DFT results

When vanadium-site manganese (site 3 of 3) in pentavanadium octasulfide (C2/m) (site fraction 1/10) is calculated with r²SCAN, the ΔE_sub is 0.09 eV.

We ran LDA on selenium-site bromine in Cd₇S₅Se₂ (I4̄m2) (site fraction 1/4) (remark: doubtful: it includes the strain energy of another functional's geometry) and found that its ΔE_sub is 0.35 eV.

We ran PET-OMat-S (machine-learned potential) on indium-site gallium (7-fold site) in Sr₃Au₂In₇ intermetallic (C2/m) (site fraction 1/21) and found that its ΔE_sub is 0.06 eV.

When indium-site gallium (site 3 of 4) in In₄Al₄P₇As (Pm) (site fraction 1/8) is calculated with LDA (remark: doubtful: it includes the strain energy of another functional's geometry), the ΔE_sub is -0.36 eV.

We ran SevenNet-l3i5 (machine-learned potential) on Sb substituting for Se in Pb3S2Se (C2/c) (1 in 6) and found that its ΔE_sub is 1.45 eV.

When iridium-site cobalt (next to 12 Ir) in MoIr₇ intermetallic (Fm3̄m) (site fraction 1/28) is calculated with PBEsol, the ΔE_sub is 0.14 eV.

When Mg substituting for Cr (4-fold site) in Cr23C6 (Fm-3m) (1 in 23) is calculated with r²SCAN, the ΔE_sub is 1.37 eV.

When titanium-site tantalum (15-fold site) in titanium platinum silicide (Ti₃Pt₂Si₃) (Cmcm) (site fraction 1/18) is calculated with r2SCAN-L (remark: doubtful: it includes the strain energy of another functional's geometry), the ΔE_sub is 0.57 eV.